Calculated properties

At the optB88-vdW//r2SCAN+rVV10 level, the reaction Mo(NtBu)2(NMe2)2 → Mo(NtBu)(NMe2)2* + NtBu* (Mo(NtBu)2(NMe2)2 = bis(tert-butylimido)bis(dimethylamido)molybdenum) at a full inhibitor layer of 3-hexyne (bound by hexyne → C6H9* + ½ H2; 3.3 per nm²), less one molecule per cell, on bare Mo(110) (1.54 nm² cell) (remark: not checked against measurements; the inhibitors move aside, over an unknown barrier) shows a reaction energy from the separated reactants to the adsorbed products of 0.65 eV.